1. MgCd2Te3 (Cc): r2SCAN shear modulus 14 GPa, Young's modulus 37 GPa
2. BaAuSn3 (I4mm): r2SCAN shear modulus 22 GPa, Young's modulus 59 GPa
3. Nb5Sb4 (I4/m): r2SCAN shear modulus 51 GPa, Young's modulus 131 GPa
4. AsS (arsenic(II) sulfide) (Pbcn): r²SCAN+D4 shear modulus 15 GPa, Young's modulus 37 GPa